According to transition-state theory on ωB97M-V//PBE0-D3(BJ), the gas-phase reaction Hf(NHMe)(NMe2)3 → HfH(NMe2)3 + HN=CH2 (remark: not checked against measurements; the saddle lies below the separated products) has a log10 of the high-pressure rate constant in s⁻¹ (200 °C) of -7.3, a log10 of the high-pressure rate constant in s⁻¹ (300 °C) of -3.8 and a log10 of the high-pressure rate constant in s⁻¹ (400 °C) of -1.3.
According to transition-state theory on ωB97M(2)//PBE0-D3(BJ), the gas-phase reaction ZnH(NEtMe) → ZnH2 + MeN=CHMe (remark: not checked against measurements) has a log10 of the high-pressure rate constant in s⁻¹ (200 °C) of -5.3, a log10 of the high-pressure rate constant in s⁻¹ (300 °C) of -2.0 and a log10 of the high-pressure rate constant in s⁻¹ (400 °C) of 0.4.
At the transition-state theory on CCSD(T)//PBE0-D3(BJ) level, the gas-phase reaction GeH3(CF3) → GeH2 + CHF3 (remark: not checked against measurements) shows a log10 of the high-pressure rate constant in s⁻¹ (200 °C) of -14.1, a log10 of the high-pressure rate constant in s⁻¹ (300 °C) of -9.2 and a log10 of the high-pressure rate constant in s⁻¹ (400 °C) of -5.8.
According to transition-state theory on PBE0-D3(BJ), the gas-phase reaction Si(NMe2)3(OEt) → Si(NMe2)3(OH) + C2H4 (remark: not checked against measurements) has a log10 of the high-pressure rate constant in s⁻¹ (200 °C) of -15.8, a log10 of the high-pressure rate constant in s⁻¹ (300 °C) of -10.7 and a log10 of the high-pressure rate constant in s⁻¹ (400 °C) of -7.0.
At the transition-state theory on PBE0-D3(BJ) level, the gas-phase reaction Ti(OMe)3(OiPr) → TiH(OMe)3 + Me2CO (remark: not checked against measurements; the saddle lies below the separated products) shows a log10 of the high-pressure rate constant in s⁻¹ (200 °C) of -8.9, a log10 of the high-pressure rate constant in s⁻¹ (300 °C) of -5.0 and a log10 of the high-pressure rate constant in s⁻¹ (400 °C) of -2.2.
At the transition-state theory on PBE0-D3(BJ) level, the gas-phase reaction In(vinyl)Cl2 → InHCl2 + C2H2 (remark: not checked against measurements) shows a log10 of the high-pressure rate constant in s⁻¹ (200 °C) of -15.7, a log10 of the high-pressure rate constant in s⁻¹ (300 °C) of -10.6 and a log10 of the high-pressure rate constant in s⁻¹ (400 °C) of -7.0.
According to transition-state theory on ωB97M-V//PBE0-D3(BJ), the gas-phase reaction TeH(NiPr2) → TeH(NHiPr) + propene (remark: not checked against measurements) has a log10 of the high-pressure rate constant in s⁻¹ (200 °C) of -16.9, a log10 of the high-pressure rate constant in s⁻¹ (300 °C) of -11.6 and a log10 of the high-pressure rate constant in s⁻¹ (400 °C) of -7.8.
At the transition-state theory on ωB97M(2)//ωB97M-V level, the gas-phase reaction Si2H6 → SiH2 + SiH4 (remark: not checked against measurements; the saddle lies below the separated products) shows a log10 of the high-pressure rate constant in s⁻¹ (200 °C) of -7.2, a log10 of the high-pressure rate constant in s⁻¹ (300 °C) of -3.0 and a log10 of the high-pressure rate constant in s⁻¹ (400 °C) of -0.4.
At the transition-state theory on ωB97M(2)//PBE0-D3(BJ) level, the gas-phase reaction Si2H6 → SiH(SiH3) + H2 (remark: not checked against measurements; the saddle lies below the separated products) shows a log10 of the high-pressure rate constant in s⁻¹ (200 °C) of -9.9, a log10 of the high-pressure rate constant in s⁻¹ (300 °C) of -5.6 and a log10 of the high-pressure rate constant in s⁻¹ (400 °C) of -2.7.
At the transition-state theory on ωB97M-V//PBE0-D3(BJ) level, the gas-phase reaction ZnCl(NEt2) → ZnCl(NHEt) + C2H4 (remark: not checked against measurements) shows a log10 of the high-pressure rate constant in s⁻¹ (200 °C) of -17.5, a log10 of the high-pressure rate constant in s⁻¹ (300 °C) of -12.0 and a log10 of the high-pressure rate constant in s⁻¹ (400 °C) of -8.2.
At the transition-state theory on ωB97M(2)//PBE0-D3(BJ) level, the gas-phase reaction Si(tBu)(NMe2)3 → SiH(NMe2)3 + Me2C=CH2 (remark: not checked against measurements) shows a log10 of the high-pressure rate constant in s⁻¹ (200 °C) of -27.7, a log10 of the high-pressure rate constant in s⁻¹ (300 °C) of -20.7 and a log10 of the high-pressure rate constant in s⁻¹ (400 °C) of -15.7.
At the transition-state theory on ωB97M-V//PBE0-D3(BJ) level, the gas-phase reaction SiH3I → SiH2 + HI (remark: not checked against measurements; the saddle lies below the separated products) shows a log10 of the high-pressure rate constant in s⁻¹ (200 °C) of -16.1, a log10 of the high-pressure rate constant in s⁻¹ (300 °C) of -10.7 and a log10 of the high-pressure rate constant in s⁻¹ (400 °C) of -6.9.
At the transition-state theory on CCSD(T)//PBE0-D3(BJ) level, the gas-phase reaction SnH3(SMe) → SnH2 + MeSH (remark: not checked against measurements) shows a log10 of the high-pressure rate constant in s⁻¹ (200 °C) of -5.8, a log10 of the high-pressure rate constant in s⁻¹ (300 °C) of -2.4 and a log10 of the high-pressure rate constant in s⁻¹ (400 °C) of 0.0.
According to transition-state theory on ωB97M-V//PBE0-D3(BJ), the gas-phase reaction In(OiPr)3 → In(OH)(OiPr)2 + propene (remark: not checked against measurements) has a log10 of the high-pressure rate constant in s⁻¹ (200 °C) of -13.7, a log10 of the high-pressure rate constant in s⁻¹ (300 °C) of -8.7 and a log10 of the high-pressure rate constant in s⁻¹ (400 °C) of -5.2.
According to transition-state theory on PBE0-D3(BJ), the gas-phase reaction InH2(OMe) → InH3 + HCHO (remark: not checked against measurements; the saddle lies below the separated products) has a log10 of the high-pressure rate constant in s⁻¹ (200 °C) of -0.7, a log10 of the high-pressure rate constant in s⁻¹ (300 °C) of 1.8 and a log10 of the high-pressure rate constant in s⁻¹ (400 °C) of 3.5.
According to transition-state theory on ωB97M-V//PBE0-D3(BJ), the gas-phase reaction GaMe2(OiPr) → GaHMe2 + Me2CO (remark: not checked against measurements; the saddle lies below the separated products) has a log10 of the high-pressure rate constant in s⁻¹ (200 °C) of -0.5, a log10 of the high-pressure rate constant in s⁻¹ (300 °C) of 1.9 and a log10 of the high-pressure rate constant in s⁻¹ (400 °C) of 3.5.
According to transition-state theory on ωB97M-V//PBE0-D3(BJ), the gas-phase reaction TeH(vinyl) → TeH2 + C2H2 (remark: not checked against measurements; spin-contaminated) has a log10 of the high-pressure rate constant in s⁻¹ (200 °C) of -12.8, a log10 of the high-pressure rate constant in s⁻¹ (300 °C) of -8.0 and a log10 of the high-pressure rate constant in s⁻¹ (400 °C) of -4.6.
According to transition-state theory on r²SCAN-D4//PBE0-D3(BJ), the gas-phase reaction AsH2Et → AsH + C2H6 (remark: not checked against measurements; the products need a change of spin) has a log10 of the high-pressure rate constant in s⁻¹ (200 °C) of -8.6, a log10 of the high-pressure rate constant in s⁻¹ (300 °C) of -4.7 and a log10 of the high-pressure rate constant in s⁻¹ (400 °C) of -2.0.
At the transition-state theory on ωB97M-V//PBE0-D3(BJ) level, the gas-phase reaction ZrCl3(NEt2) → ZrCl3(NHEt) + C2H4 (remark: not checked against measurements) shows a log10 of the high-pressure rate constant in s⁻¹ (200 °C) of -20.7, a log10 of the high-pressure rate constant in s⁻¹ (300 °C) of -14.7 and a log10 of the high-pressure rate constant in s⁻¹ (400 °C) of -10.4.
According to transition-state theory on PBE0-D3(BJ), the gas-phase reaction TaF4(NiPr2) → TaF4(NHiPr) + propene (remark: not checked against measurements) has a log10 of the high-pressure rate constant in s⁻¹ (200 °C) of -12.8, a log10 of the high-pressure rate constant in s⁻¹ (300 °C) of -8.2 and a log10 of the high-pressure rate constant in s⁻¹ (400 °C) of -4.8.
At the transition-state theory on PBE0-D3(BJ) level, the gas-phase reaction Bi(OiPr)3 → Bi(OH)(OiPr)2 + propene (remark: not checked against measurements) shows a log10 of the high-pressure rate constant in s⁻¹ (200 °C) of -12.6, a log10 of the high-pressure rate constant in s⁻¹ (300 °C) of -7.9 and a log10 of the high-pressure rate constant in s⁻¹ (400 °C) of -4.5.
At the transition-state theory on ωB97M-V//PBE0-D3(BJ) level, the gas-phase reaction Hf(NHiPr)(NMe2)3 → HfH(NMe2)3 + HN=CMe2 (remark: not checked against measurements; the saddle lies below the separated products) shows a log10 of the high-pressure rate constant in s⁻¹ (200 °C) of -3.6, a log10 of the high-pressure rate constant in s⁻¹ (300 °C) of -0.7 and a log10 of the high-pressure rate constant in s⁻¹ (400 °C) of 1.3.
According to transition-state theory on PBE0-D3(BJ), the gas-phase reaction BiH2(NHtBu) → BiH + tBuNH2 (remark: not checked against measurements; the products need a change of spin) has a log10 of the high-pressure rate constant in s⁻¹ (200 °C) of -1.9, a log10 of the high-pressure rate constant in s⁻¹ (300 °C) of 0.8 and a log10 of the high-pressure rate constant in s⁻¹ (400 °C) of 2.6.
According to transition-state theory on r²SCAN-D4//PBE0-D3(BJ), the gas-phase reaction Si(NEtMe)4 → SiH(NEtMe)3 + MeN=CHMe (remark: not checked against measurements) has a log10 of the high-pressure rate constant in s⁻¹ (200 °C) of -20.1, a log10 of the high-pressure rate constant in s⁻¹ (300 °C) of -14.3 and a log10 of the high-pressure rate constant in s⁻¹ (400 °C) of -10.2.
According to transition-state theory on r²SCAN-D4//PBE0-D3(BJ), the gas-phase reaction SiF3(StBu) → SiF3(SH) + Me2C=CH2 (remark: not checked against measurements) has a log10 of the high-pressure rate constant in s⁻¹ (200 °C) of -3.6, a log10 of the high-pressure rate constant in s⁻¹ (300 °C) of -0.5 and a log10 of the high-pressure rate constant in s⁻¹ (400 °C) of 1.7.
At the transition-state theory on CCSD(T)//PBE0-D3(BJ) level, the gas-phase reaction ZnH(NHtBu) → Zn + tBuNH2 (remark: not checked against measurements) shows a log10 of the high-pressure rate constant in s⁻¹ (200 °C) of -14.5, a log10 of the high-pressure rate constant in s⁻¹ (300 °C) of -9.6 and a log10 of the high-pressure rate constant in s⁻¹ (400 °C) of -6.2.
According to transition-state theory on ωB97M(2)//PBE0-D3(BJ), the gas-phase reaction Sn(iPr)(NMe2)3 → SnH(NMe2)3 + propene (remark: not checked against measurements) has a log10 of the high-pressure rate constant in s⁻¹ (200 °C) of -20.7, a log10 of the high-pressure rate constant in s⁻¹ (300 °C) of -14.7 and a log10 of the high-pressure rate constant in s⁻¹ (400 °C) of -10.5.
At the transition-state theory on ωB97M(2)//PBE0-D3(BJ) level, the gas-phase reaction GeH3(OiPr) → GeH4 + Me2CO (remark: not checked against measurements) shows a log10 of the high-pressure rate constant in s⁻¹ (200 °C) of -16.5, a log10 of the high-pressure rate constant in s⁻¹ (300 °C) of -11.4 and a log10 of the high-pressure rate constant in s⁻¹ (400 °C) of -7.7.
At the transition-state theory on r²SCAN-D4//PBE0-D3(BJ) level, the gas-phase reaction Sr(OiPr)2 → Sr(OH)(OiPr) + propene (remark: not checked against measurements) shows a log10 of the high-pressure rate constant in s⁻¹ (200 °C) of -14.5, a log10 of the high-pressure rate constant in s⁻¹ (300 °C) of -9.6 and a log10 of the high-pressure rate constant in s⁻¹ (400 °C) of -6.2.
According to transition-state theory on CCSD(T)//PBE0-D3(BJ), the gas-phase reaction Hf(nPr)Cl3 → HfHCl3 + propene (remark: not checked against measurements; the saddle lies below the separated products) has a log10 of the high-pressure rate constant in s⁻¹ (200 °C) of -0.4, a log10 of the high-pressure rate constant in s⁻¹ (300 °C) of 1.9 and a log10 of the high-pressure rate constant in s⁻¹ (400 °C) of 3.6.
According to transition-state theory on CCSD(T)//PBE0-D3(BJ), the gas-phase reaction SiF3(OiPr) → SiF3(OH) + propene (remark: not checked against measurements) has a log10 of the high-pressure rate constant in s⁻¹ (200 °C) of -12.4, a log10 of the high-pressure rate constant in s⁻¹ (300 °C) of -7.8 and a log10 of the high-pressure rate constant in s⁻¹ (400 °C) of -4.6.
At the transition-state theory on r²SCAN-D4//PBE0-D3(BJ) level, the gas-phase reaction Al(NEtMe)3 → AlH(NEtMe)2 + MeN=CHMe (remark: not checked against measurements; the saddle lies below the separated products) shows a log10 of the high-pressure rate constant in s⁻¹ (200 °C) of -2.5, a log10 of the high-pressure rate constant in s⁻¹ (300 °C) of 0.2 and a log10 of the high-pressure rate constant in s⁻¹ (400 °C) of 2.1.